[DFT (r2SCAN)] Ag2 Ge2 Pr1 (I4/mmm), v_Ag⁰ center, Ag-rich: ΔEf = 0.6 eV
[PBE0] α-quartz silica (P3₂21), Cuᵢ–Hf_Si pair (remark: the host may rearrange around Hf_Si–Cu_i(-1)): transition level (+1/-1) above Ev = 5.90 eV
[DFT (r2SCAN)] Ga1 Pd1 Pt1 Sc1 (F4̄3m), v_Sc⁰ center, Sc-rich: formation energy of the unrelaxed defect = 3.55 eV, change in net magnetisation = 0.0 μ_B
[r²SCAN with HSE06 band edges] La2 O5 Zn2 (Pnma), N_O center, site 4c at 0.4 0.25 0.88 (remark: further charges may be stable): acceptor level (0/-1) above Ev = 0.30 eV, acceptor level (0/-1) below Ec = 3.09 eV
[PBE0] Si2N2O (Cmc21), O on N's site next to a vacancy of Si (remark: O_N–v_Si can rearrange into a lower defect; v_Si(-3) may not be converged; v_Si can rearrange into a lower defect): binding energy Eb (O_N⁺¹ + v_Si⁻³ -> (O_N–v_Si)⁻², isolated defects minus complex) = 4.40 eV
[hybrid DFT (HSE06)] defect chalcopyrite zinc thiogallate, Gaᵢ center: transition level (+3/+1) above Ev = 2.07 eV, transition level (+3/+1) below Ec = 1.48 eV, donor level (+1/0) above Ev = 3.22 eV, donor level (+1/0) below Ec = 0.32 eV, acceptor level (0/-1) above Ev = 3.31 eV, acceptor level (0/-1) below Ec = 0.24 eV
[r²SCAN+rVV10] scandium oxychloride (Pmmn): energy above hull (E_hull) = 18 meV per atom, atomisation energy per atom = 6.12 eV/atom, density ρ = 2.90 g cm⁻³
[hybrid DFT (HSE06)] Br3 La1 N1 Y1 (C2/m): calculated band gap energy Eg of the free-standing monolayer = 3.00 eV
[r²SCAN with HSE06 band edges] chalcopyrite zinc silicon arsenide (I4̄2d), O_As center, in the growth that favours it most: formation energy at the VBM for charge state +1 = 1.63 eV, formation energy at the VBM for charge state 0 = 3.06 eV, formation energy at the VBM for charge state -1 = 3.80 eV, formation energy at the VBM for charge state -2 = 5.72 eV, formation energy at the VBM for charge state -3 = 7.53 eV
[r²SCAN+U] βI-lithium cobalt silicate (210), terminated by 2 Li over 2 O, from the bulk band edges: ionization potential (IP) = 5.4 eV
[r²SCAN with HSE06 band edges] Ga2 Ge1 Mg1 N4 (I4̄2m), C_N center: emission linewidth at room temperature for hole capture by the -1 charge state = 0.47 eV
[hybrid DFT (HSE06)] lanthanum iodide (001) (Cmcm), terminated by I over LaI, from the bulk band edges: ionization potential (IP) = 6.7 eV
[r²SCAN+rVV10] ordered GeTe₀.₅Se₀.₅ (010) (Pmc2₁), terminated by GeTe over GeSe, from the bulk band edges: CBM depth below vacuum = 4.4 eV
[DFT (r2SCAN)] barium hexahydroxocuprate(II) (P2₁/c), (101̄) surface, terminated by H over O: γ_surf = 0.4 J/m2
[hybrid DFT (HSE06)] zinc-blende ZnS (F4̄3m), v_Zn–Na_Zn pair (remark: the host may rearrange around Na_Zn–v_Zn(0); Na_Zn–v_Zn can rearrange into a lower defect; the host may rearrange around v_Zn(+1)): binding energy Eb (p-type limit, EF = Ev, isolated defects minus complex) = 1.20 eV
[DFT (r2SCAN)] Cu1 Si4 Zr2 (Cmcm), v_Zr⁰ center, site 4c at 0 0.05 0.25, Zr-rich: ΔEf = 4.4 eV
[DFT (r2SCAN)] Ta3Si2 (P4/mbm), (100) surface, ending in Ta over Si and, on the other side, ending in Si over Ta: mean surface energy γ = 2.53 J/m2, average isotropic surface stress (positive = tensile) = 2.9 N/m
[r²SCAN+rVV10] Ag2SnSe2S (Cmc21): formation energy per atom = -0.3 eV/atom
[DFT (r2SCAN)] Au2 O4 Sr1 (110) (I4₁/a), terminated by half a layer of Au over O: occupied surface-state level above the bulk VBM = 0.74 eV, mean in-plane tensile surface stress = 1.6 N/m
[hybrid DFT (HSE06)] ferroelectric orthorhombic hafnium oxide, Ti_Hf–Si_Hf pair (remark: the host may rearrange around Si_Hf–Ti_Hf(+2)): total magnetic moment in charge state +2 = 2 μ_B
[r²SCAN+rVV10] Hf1 Te1 (P4/nmm): total DOS at the Fermi energy calculated with SOC = 0.49 per eV per atom
[r²SCAN+rVV10] alpha-technetium trichloride: closest Tc–Cl contact distance = 2.24 angstrom
[DFT (r2SCAN)] La1 Mg3 Zn2 (801̄) (C2/m), terminated by LaMgZn over Mg₄Zn₂: γ_surf = 1.0 J/m2
[DFT (r2SCAN)] O8 P1 V1 Y2 (310) (I4̄m2), terminated by O over O, YVO (out of YVO₂) and O, from the bulk band edges: ionization potential (IP) = 8.0 eV
[r²SCAN with HSE06 band edges] Be1 N4 Si2 Zn1 (I4̄), Zn_Be center, in the growth that favours it most (remark: further charges may be stable): defect formation energy at mid-gap = 0.00 eV
[r²SCAN+rVV10 with HSE06 band edges] ordered AgIn₀.₅Ga₀.₅Se₂ (I4̄), N_Se center: number of unpaired electrons (q = 0) = 1, number of unpaired electrons (q = -1) = 0.00
[r²SCAN+U+rVV10] Rb2CoCl4 (Pnma), (001) surface, ending in Rb over 2 Cl, pattern: 1 of 2 that end so, from the bulk band edges: ionization potential (IP) = 6.2 eV
[r²SCAN+rVV10 with HSE06 band edges] Ba1 Ca1 P2 Zn1 (Cmc2₁), Hᵢ center, in the growth that favours it most: defect formation energy at mid-gap = 1.05 eV
[r²SCAN+rVV10] YScTe3 (P21/m), (001) surface, ending in Te over Y: γ_surf = 0.7 J/m2
[hybrid DFT (HSE06)] boron arsenide (F4̄3m), Pᵢ migration, zinc-blende, q = +1: 3D migration barrier = 1.33 eV
[r²SCAN with HSE06 band edges] scheelite-type scandium vanadate, Va_Sc center, in the growth that favours it most: defect formation energy at mid-gap = 3.53 eV
[hybrid DFT (HSE06)] LiNbO3-type lithium tantalate, W_Ta center: ZPL (h⁺ capture at q = 0) = 4.04 eV, lattice relaxation energy for hole capture by the 0 charge state = 1.07 eV, ⟨ħω⟩ (h⁺ capture, initial q = 0) = 91 meV, HR factor S, lower limit (h⁺ capture, charge state 0) = 11.8, classical nonradiative hole-trapping barrier (defect charge 0 before capture) = 2.07 eV, emission peak energy for radiative hole capture in charge state 0 = 2.98 eV